Calculated properties

Q: What does r²SCAN+rVV10 give for a shorted capacitor of polar (Pca21) Hf0.5Zr0.5O2 (001) on Ti-ended TiN(111) and under Al(111) (8 cation planes thick, ordered alloy, rock-salt TiN and fcc Al strained to fit the film, abrupt single-domain model, polarization counted from cubic fluorite, polarized away from the top interface, at the interface that the polarization points away from) (remark: not checked against measurements; the top electrode is strained by up to 6.9%; an electrode reconstructed; the film became distorted at an interface)?
A: The area-normalised count of contacts from film hafnium to electrode aluminum is 11.4 per nm², the shortest Hf(film)–Al(electrode) distance is 3.43 angstrom and the mean interfacial bond length between film Hf and electrode Al is 3.47 angstrom.